Simulation summary

formula	symmetry	functional	result	observed
CsZn₂Cl₅	#157	r2SCAN+rVV10	crystallographic density Dx 3.38 g/cm³; energy relative to competing phases -7 meV per atom; cohesive energy Ec 3.04 eV per atom	-
Cs₂CdP₂O₇	#15	r2SCAN	crystallographic density Dx 4.85 g/cm³; energy relative to competing phases 33 meV per atom; cohesive energy Ec 4.72 eV per atom	-
LaZn₃Ga	#107	PBEsol	crystallographic density Dx 7.13 g/cm³; Fermi-level density of states 0.39 per eV per atom	-
Zr₂BN	#63	r2SCAN	crystallographic density Dx 6.68 g/cm³; energy relative to competing phases 36 meV per atom; cohesive energy Ec 6.95 eV per atom; Fermi-level density of states 0.30 per eV per atom	-
NaZnAs	#194	r2SCAN	crystallographic density Dx 4.17 g/cm³; energy relative to competing phases -94 meV per atom; cohesive energy Ec 2.35 eV per atom	-
NaMoO2(PO4)	P21/c	r2SCAN	crystallographic density Dx 3.55 g/cm³; energy relative to competing phases -28 meV per atom; cohesive energy Ec 5.30 eV per atom	-
CsGaO₂	#15	r2SCAN	crystallographic density Dx 4.51 g/cm³; energy relative to competing phases 89 meV per atom; cohesive energy Ec 4.21 eV per atom	-
Hf₂Nb₃	#166	PBE	crystallographic density Dx 10.73 g/cm³; energy relative to competing phases 88 meV per atom; cohesive energy Ec 6.67 eV per atom; Fermi-level density of states 1.45 per eV per atom	-
Cs4NaGaO4	I222	r2SCAN	crystallographic density Dx 5.02 g/cm³; energy relative to competing phases 12 meV per atom; cohesive energy Ec 3.36 eV per atom	-
WC-type MoN	P-6m2	r2SCAN	crystallographic density Dx 9.06 g/cm³; energy relative to competing phases 140 meV per atom; cohesive energy Ec 5.62 eV per atom; Fermi-level density of states 0.53 per eV per atom	MoN (hexagonal): density = 9.2 g/cm³ (298 K)
SrCu₂Ge	#166	PBEsol	crystallographic density Dx 6.01 g/cm³; Fermi-level density of states 0.32 per eV per atom	-
ZrCl₃ (zirconium trichloride)	#193	HSE06+D3	crystallographic density Dx 3.21 g/cm³	ZrCl3 (hexagonal): density = 3 g/cm³
niobium indium carbide MAX phase	-	r2SCAN+rVV10	crystallographic density Dx 8.28 g/cm³; energy relative to competing phases -49 meV per atom; cohesive energy Ec 6.52 eV per atom; Fermi-level density of states 0.42 per eV per atom	density = 8.3 g/cm³
anti-NiAs-type niobium nitride	-	r2SCAN	crystallographic density Dx 8.34 g/cm³; energy relative to competing phases 24 meV per atom; Fermi-level density of states 0.17 per eV per atom	NbN (hexagonal): density = 8.4 g/cm³
SiAsBr	#156	r2SCAN+D4	crystallographic density Dx 3.88 g/cm³	-
PbSn2GeS4	R3m	r2SCAN	crystallographic density Dx 5.46 g/cm³; energy relative to competing phases 118 meV per atom; cohesive energy Ec 3.51 eV per atom	-
Y₂BiThO₄	#123	r2SCAN	crystallographic density Dx 7.78 g/cm³; cohesive energy Ec 6.87 eV per atom; Fermi-level density of states 0.075 per eV per atom	-
Bi(BF₄)F₂	#8	r2SCAN+rVV10	crystallographic density Dx 4.98 g/cm³; energy relative to competing phases 45 meV per atom; cohesive energy Ec 4.59 eV per atom	-
SbOBr	Cmcm	r2SCAN+D4	crystallographic density Dx 5.12 g/cm³; energy relative to competing phases 42 meV per atom	-
BaBe2Si2O7	Pmn21	r2SCAN	crystallographic density Dx 4.01 g/cm³; energy relative to competing phases -39 meV per atom; cohesive energy Ec 6.40 eV per atom	BaBe2Si2O7 (barylite): density = 4 g/cm³
Ba₂BeCl₆	#225	r2SCAN+rVV10	crystallographic density Dx 3.94 g/cm³; energy relative to competing phases 109 meV per atom; cohesive energy Ec 4.29 eV per atom	-
LiSn	#221	r2SCAN+rVV10	crystallographic density Dx 5.28 g/cm³; energy relative to competing phases 24 meV per atom; cohesive energy Ec 2.87 eV per atom; Fermi-level density of states 0.30 per eV per atom	-
Cu₃S₂	#194	r2SCAN	crystallographic density Dx 5.30 g/cm³; cohesive energy Ec 3.73 eV per atom; Fermi-level density of states 0.619 per eV per atom	-
CaIr₂BeSi	#107	PBEsol	crystallographic density Dx 9.76 g/cm³; Fermi-level density of states 0.18 per eV per atom	-
Sr2TiSnO6	P21/c	r2SCAN	crystallographic density Dx 5.78 g/cm³; cohesive energy Ec 5.82 eV per atom	-
K₂BaSnTe₄	#121	r2SCAN	crystallographic density Dx 4.59 g/cm³; energy relative to competing phases 5 meV per atom; cohesive energy Ec 3.17 eV per atom	K2BaSnTe4 (cubic): density = 4.745 g/cm³ (single crystal, calculated from X-ray cell)
CaHF (calcium hydride fluoride)	#131	r2SCAN+rVV10	crystallographic density Dx 2.53 g/cm³; energy relative to competing phases 21 meV per atom; cohesive energy Ec 4.28 eV per atom	-
Y₃GaGe₂	#63	PBE	crystallographic density Dx 5.72 g/cm³; energy relative to competing phases 15 meV per atom; cohesive energy Ec 4.60 eV per atom; Fermi-level density of states 0.62 per eV per atom	-
Li9Hg	R-3m	r2SCAN	crystallographic density Dx 2.28 g/cm³; energy relative to competing phases 9 meV per atom; cohesive energy Ec 1.58 eV per atom; Fermi-level density of states 0.47 per eV per atom	-
Zr₅Si₃B	#193	r2SCAN	crystallographic density Dx 5.80 g/cm³; energy relative to competing phases 79 meV per atom; cohesive energy Ec 6.28 eV per atom; Fermi-level density of states 0.61 per eV per atom	-
BaIr	#194	PBEsol	crystallographic density Dx 9.40 g/cm³; Fermi-level density of states 0.45 per eV per atom	-
AgAlGeTe₄	#82	r2SCAN+rVV10	crystallographic density Dx 5.51 g/cm³; energy relative to competing phases -6 meV per atom; cohesive energy Ec 3.25 eV per atom	-